- reaction SiH4* → SiH3* + H* on Ni/Si-terminated NiSi(111) precovered with 1.9 (Cp) per nm², surface cell area 1.54 nm²: harmonic transition-state theory on rev-vdW-DF2 (remark: this method missed its lab check on clean surfaces' barriers; the surface itself rearranges) log10 of the forward rate constant in s⁻¹ (200 °C) 10.6, log10 of the forward rate constant in s⁻¹ (300 °C) 10.5, log10 of the forward rate constant in s⁻¹ (400 °C) 10.4, log10 of the backward rate constant in s⁻¹ (300 °C, per site at unit coverages) 1.1, log10 of the reaction probability per collision from the gas (300 °C, if the layer doesn't block it) -1.1
- orthorhombic molybdenum diphosphide (MoP<sub>2</sub>) (#36), r²SCAN geometry, a < c < b setting: DFT-PBEsol ballistic conductance per area (across the (111) plane) 0.175 ×10¹⁵ S/m²